DFT results

formula; case; experiment; functional; calculated absorption onset offset E_onset − Eg [eV]; real refractive index (589 nm); Δn(589 nm)
alpha-GeSe; gap: HSE06, wavelength: 589, thickness: 500; refractive index 4.25 (at 589 nm); an independent-particle absorption spectrum (r2SCAN+D4, shifted to HSE06's gap); 0.53; 4.39; 0.333